DFT results

CsZnAs (P-6m2)
functional: LDA
elastic modulus C33: 59.00 GPa
elastic modulus C44: 17.42 GPa
Poisson's ratio ν_H in the Hill approximation: 0.239
longitudinal wave speed c_L in a polycrystal: 3.654 km/s
shear sound speed (polycrystalline): 2.140 km/s
elastic-constant Debye temperature T_D: 230.7 K

Nb1 Ni1 Si1 (No. 139)
functional: PBEsol
elastic modulus C33: 414.7 GPa
elastic modulus C44: 123.0 GPa
intraband plasma frequency ω_p (isotropic average): 3.289 eV
ab-plane unscreened plasma frequency: 2.993 eV
ħω_p,c: 3.813 eV
orientationally averaged ρλ figure of merit: 14.96 10⁻¹⁶ Ω m²